Calculated properties

Sn2Ge7Si3 (P3m1, No. 156)
functional: DFT (PBE)
lattice constant a: 4.109 Å
lattice constant c: 20.38 Å
density: 4.627 g/cm³
mean distance to the nearest neighbour: 2.482 Å

TiMoAl6 (P4/mmm, No. 123), +1% uniaxial strain along [001]
functional: DFT (PBE)
lattice constant a: 3.808 Å
lattice constant c: 8.569 Å
density: 4.086 g/cm³
mean distance to the nearest neighbour: 2.693 Å
shortest distance from Al to its first shell of neighbours: 2.693 Å
longest distance from Al to its first shell of neighbours: 2.875 Å